DFT results

Ag$_{3}$NbTe$_{4}$ (space group No. 215), start: HSE06 by G₀W₀@HSE06 => minimum direct energy gap E$_{g}$ from HSE06-based G₀W₀ 2.33 eV, minimum direct gap minus fundamental gap (G0W0 on HSE06) 0.39 eV